Simulation summary

Nb2O5 (space group No. 25), +0.5% isotropic strain within the (010) plane; PBEsol; a-axis length 3.827 angstrom; b-axis length 7.291 angstrom; c lattice constant 6.215 angstrom; mass density 5.091 g/cm^3; average nearest-neighbor distance 1.920 angstrom; shortest Nb nearest-neighbour distance 1.884 angstrom; vs expt.: unstrained Nb2O5 (phase not stated): density 4.55 g/cm³
CdMg3O6Zn2 (space group No. 156), +2% isotropic strain within the (0001) plane; HSE06@PBE; computed band gap 2.17 eV